Simulation summary

reaction step from Al(CH3)3* and WCl5* to Al(CH3)3Cl* and WCl4* on the W(110) facet by optB88-vdW//rev-vdW-DF2 (remark: this method puts whole depositions too far uphill; a bond is so stretched that an adsorbate may be little more than its pieces) → reaction energy for separately adsorbed reactants and products -0.90 eV
clean NiAl(110) slab, surface Al atom (bonded to 6 Ni and 4 Al, and to O of the adsorbate; 0.1 Å above the adsorbate-free surface's top heavy atom) beside intact adsorbed H2O, coverage = 1.08/nm2 by r2SCAN+rVV10 → Al-Ni bond length (min) 2.50 Å, longest Al–Ni bond length 2.65 Å, smallest bonded Al–Al distance 2.86 Å, maximum bond distance r_max(Al–Al) 3.02 Å, Al–O bond length to the adsorbate 2.04 Å